According to HSE, YPd4Cu2Ga [R-3m] has an average DOS within approximately ±0.2 eV of the Fermi level of 0.366 states/eV per atom.

According to HSE, Al<sub>4</sub>Ag [R-3m, rhombohedral] (-3.6% axial strain along [1-100] at fixed cross-section) has an average DOS within approximately ±0.2 eV of the Fermi level of 0.253 states/eV per atom, a strain energy of 11.70 meV per atom and an axial stress under uniaxial loading (tensile positive) of -6.482 GPa.

According to LDA (VWN), ordered SnSe<sub>0.5</sub>Te<sub>0.5</sub> [P4/mmm, tetragonal] (in the Ge<sub>2</sub>SeTe lattice) has an average DOS within approximately ±0.2 eV of the Fermi level of 0.140 states/eV per atom.

At the HSE level, SnFe<sub>3</sub> [P6<sub>3</sub>/mmc, hexagonal] (uniaxial strain ∥ [1-100]: +0.5%) shows an average DOS within approximately ±0.2 eV of the Fermi level of 0.286 states/eV per atom, a degree of spin polarisation around E<sub>F</sub> of -17.52 % and a largest single-site spin moment (m<sub>max</sub>) of 2.959 μB. In experiments on unstrained SnFe3 (D0_19, P63/mmc), the ordered moment is 2.27 μB (for Fe, 77 K).

At the r2SCAN+rVV10 level, HfMg<sub>2</sub>AsO<sub>6</sub> [R3, rhombohedral] (remark: doubtful: the average over energy may be far from the value at the Fermi level itself, and can even change the other way) shows an average DOS within approximately ±0.2 eV of the Fermi level of 0.358 states/eV per atom.

According to GGA-PBEsol, AlCuNiHf [P-3m1, trigonal] has an average DOS within approximately ±0.2 eV of the Fermi level of 0.473 states/eV per atom.

According to HLE17, 1T''-niobium(IV) telluride (-0.5% (100) biaxial strain) has an average DOS within approximately ±0.2 eV of the Fermi level of 0.473 states/eV per atom.

At the HSE12 level, PdYbAs [P-62m, hexagonal] (under 6 GPa) (remark: doubtful: the pseudopotential, basis or grid may have caused an error) shows an average DOS within approximately ±0.2 eV of the Fermi level of 0.298 states/eV per atom.